DFT results

* PaGa2SrI8 in P2/m: r²SCAN+rVV10 mean Bader basin volume (Sr) 20.7 Å³, mean Bader basin volume (Ga) 24.5 Å³, mean Bader basin volume (Pa) 22.6 Å³, mean Bader basin volume (I) 52.2 Å³